Calculations on the point defect Fe_B in c-BN (charge -1, spin 2, about D2d symmetry, nucleus: B with 4 N at 1.50 to 1.59 Å, 2.6 Å from the atom with the most spin, mean of 8 alike) with r2SCAN on HSE06 geometries yield a ¹¹B quadrupolar coupling constant CQ of -0.62 MHz and a N↑ − N↓ in the atom's Voronoi cell of 0.011 electrons.